compound & space group & case & method & remark & result \\
\hline
4H-SiC & P6$_{3}$mc & Ga-O pair (Ga$_{\mathrm{Si}}$–O$_{\mathrm{C}}$), 4H polytype, charge -1, C1 symmetry, atom: the defect's O, with 2 Si and 1 Ga as neighbours & r2SCAN meta-GGA & the structure may be metastable in r2SCAN & single-atom (Einstein) wavenumber (stiffest axis, with all other atoms held) 770 cm-1; single-atom (Einstein) wavenumber (middle axis, with all other atoms held) 381 cm-1; single-atom (Einstein) wavenumber (softest axis, with all other atoms held) 310 cm-1 \\
α-quartz SiO$_{2}$ & - & Al-F pair (Al$_{\mathrm{Si}}$–F$_{\mathrm{O}}$), charge 0, C1 symmetry, atom: the defect's Al, with 3 O and 1 F as neighbours & HSE06 at r2SCAN's lattice & - & single-atom (Einstein) wavenumber (stiffest axis, with all other atoms held) 657 cm-1 \\
c-Si & - & Sn-N pair (Sn$_{\mathrm{Si}}$–N$_{\mathrm{i}}$), charge -1, Cs symmetry, atom: the defect's N, with 3 Si as neighbours & r2SCAN meta-GGA & - & single-atom (Einstein) wavenumber (stiffest axis, with all other atoms held) 826 cm-1; single-atom (Einstein) wavenumber (middle axis, with all other atoms held) 673 cm-1; single-atom (Einstein) wavenumber (softest axis, with all other atoms held) 277 cm-1 \\
baddeleyite-type HfO$_{2}$ & - & O-O pair (O$_{\mathrm{i}}$–O$_{\mathrm{i}}$), charge +2, C1 symmetry, atom: the defect's O with the longer distance to its nearest O, with 1 O and 3 Hf as neighbours & r2SCAN meta-GGA & - & single-atom (Einstein) wavenumber (stiffest axis, with all other atoms held) 659 cm-1; single-atom (Einstein) wavenumber (middle axis, with all other atoms held) 423 cm-1; single-atom (Einstein) wavenumber (softest axis, with all other atoms held) 255 cm-1 \\
β-Si3N4 & P63/m & C on N's site next to C on Si's site, charge -3, C1 symmetry, atom: the other of the defect's two C, with 1 C, 1 N and 1 Si as neighbours & r2SCAN meta-GGA & further local modes may be missing & single-atom (Einstein) wavenumber (stiffest axis, with all other atoms held) 1093 cm-1; single-atom (Einstein) wavenumber (middle axis, with all other atoms held) 848 cm-1; single-atom (Einstein) wavenumber (softest axis, with all other atoms held) 607 cm-1 \\